cubic Cu2Sn (space group Fm-3m) by LDA (remark: without LO-TO splitting) → top optical phonon 207 cm⁻¹
tetragonal MgNSSc (space group P4/mmm) by PET-OMat-S+D3(BJ) (machine-learned potential) → elastic constant C44 75.70 GPa, Poisson's ratio (Hill average) 0.201, longitudinal speed of sound in a polycrystal 8.657 km/s, transverse speed of sound in a polycrystal 5.298 km/s, elastic Debye temperature 721.5 K
orthorhombic O2PbTiZr (space group Cmcm) by r²SCAN → volume 15.9 Å³ per atom
MgHfSiO5 (space group Cc) by MACE-MPA-0 (machine-learned potential) → bulk modulus 109 GPa
tetragonal CoNPdPt2 (space group P4/mmm), same cell size and shape as CoPdNi2N by r²SCAN → lowest optical phonon at the zone centre (negative if imaginary) -162.6 cm⁻¹
tetragonal Au4Ti (space group I4/m) by AM05 → lowest optical phonon at the zone centre (negative if imaginary) 84.88 cm⁻¹
stannite Ag2CdS4Sn, same cell size and shape as Ag2ZnSnS4 by PBEsol+D3(BJ) → calculated band gap 0.23 eV
monoclinic Mo5Ta (space group P2/m), uniaxial strain ∥ [100]: +1% by r²SCAN → density of states within about 0.2 eV of the Fermi level 0.478 states/eV per atom, energy relative to the unstrained cell 1.365 meV/atom, uniaxial stress, positive in tension 2.694 GPa